The Ge_Cu defect in CuNi in #221 (25% Ge substitution) was studied in PBEsol, where its density of states within about 0.4 eV of the Fermi level equals 0.614 states/eV per atom.

Br₉Cs₃P₂ in #164 was studied in SevenNet-0 (machine-learned potential), where its volume equals 38.0 Å³/atom.

ordered W₀.₅Mo₀.₅O₃ in #31 was studied in vdW-DF2, where its calculated smallest direct gap equals 2.075 eV.

Within WC, the monoclinic zirconium oxide(010) surface in #14 (t_film = 7.8 Å) is found to have an ionization energy of 3.38 eV.